{"formula": "hexagonal scandium manganese aluminum silicide Sc3MnAl3Si2", "sg": "P-62m", "case": "(10-10) facet, 5.7 Å film", "xc": "DFT-HSE06", "remark": "not the ground state", "total magnetic moment per atom [μB/atom]": 0.4}